First-principles data

- FeH2I5 (space group P2_1/m): r2SCAN+U+rVV10 mean-field estimate of the ordering temperature 192 K, Weiss temperature -241 K, magnon bandwidth 19 meV, max. magnon speed 11 km/s
- Cu2MgGeTe4 (space group I-42m): r2SCAN+rVV10 energy separation ΔE to the next valence band 0.00 eV
- YRuSi (space group Pnma): DFT-r2SCAN L* 74, redness (a*) 3, b* (CIELAB color) 1, chroma (C*ab) 3
- YNi2P2 (space group I4/mmm): DFT-r2SCAN imaginary part of the interband dielectric function at 3 eV 12, imaginary part of the interband dielectric function at 5 eV 7.4
- LiAcOI2 (space group P4/nmm): r2SCAN+rVV10 shifted to the HSE06 gap direct absorption edge (α = 1 μm⁻¹) 5.07 eV, theoretical optical absorption onset relative to Eg 0.85 eV, direct absorption edge (α = 10 μm⁻¹) 5.41 eV, direct-transition absorption coefficient α(589 nm) 0.00 per μm, ideal solar cell efficiency η (thickness L = 0.5 μm, direct absorption) 0.0 %
- Ti2Ga2Al (space group Cmc2_1): DFT-r2SCAN E_f -0.46 eV per atom
- C14H22N8O12 (space group P-1): r2SCAN+rVV10 carbon 2p occupation number per atom 2.8, DOS-weighted average of E − E_VBM over occupied C 2p states -5.54 eV, hydrogen 1s occupation number per atom 0.6, DOS-weighted average of E − E_VBM over occupied H 1s states -6.40 eV, oxygen 2p occupation number per atom 4.5, DOS-weighted average of E − E_VBM over occupied O 2p states -3.19 eV
- BaI2·2H2O (space group C2/c): DFT-r2SCAN Pugh's ductility index (B/G) 2.17, longitudinal elastic wave velocity (vl) 3.03 km/s, shear-wave speed cs 1.62 km/s, mean sound velocity vm 1.81 km/s, TD 202 K, κL,min 0.49 W m-1 K-1
- AgCu3F6 (space group C2/m): DFT-r2SCAN theoretical insulating-spin bandgap 1.58 eV
- Li2CeYSe4 (space group P2/m): DFT-r2SCAN saturation magnetisation μ_0M_s 0.060 T
- CoB (cobalt monoboride) (space group Pnma): DFT-r2SCAN theoretical VBM–CBM gap 0.00 eV; vs experimental value: band gap 0 eV (a metal, no gap)
- FeNi4Pt (space group Cmmm): DFT-r2SCAN iron 3d occupation number per atom 6.5, barycentre of the filled part of the Fe 3d band referenced to the Fermi energy -3.81 eV, nickel 3d occupation number per atom 8.8, barycentre of the filled part of the Ni 3d band referenced to the Fermi energy -2.28 eV, platinum 5d occupation number per atom 9.0, barycentre of the filled part of the Pt 5d band referenced to the Fermi energy -4.28 eV